[r²SCAN] LiLa2Ni4Ge3 (P4mm): density = 7.04 g/cm³, energy above competing phases = 94 meV/atom, cohesive energy = 4.47 eV/atom, states at Fermi level = 0.69 per eV per atom
[rev-vdW-DF2] Sc2SBr2 (P3m1): density = 3.98 g/cm³, energy above competing phases = 454 meV/atom, states at Fermi level = 0.52 per eV per atom
[strained cells' stresses (r²SCAN+U)] ilmenite-type CuVO3 (R-3), temperature: 900, bands: hse06, carriers: holes, doping: 19: longitudinal modulus, as AMSET was given it = 188 GPa
[r²SCAN] PaPt2Al (P6_3/mmc), (20-23) face: surface energy = 1.78 J/m²
[r²SCAN+rVV10, for the best-conducting or the mean polarisation] KIn2Sb2 (C2/m): photon energy at which transitions between bands give an ε2 of 1 for the best-conducting or the mean polarisation = 0.86 eV
[r²SCAN, from the optical spectrum] ThMg (Pm-3m): plasma energy of the free electrons = 3.76 eV
[r²SCAN] Ag2ZnIn2S5 (Cm), (010) surface: ionization energy = 5.64 eV
[HSE06] Zn2SeS (P-4m2): magnetic moment = 0.00 μB per atom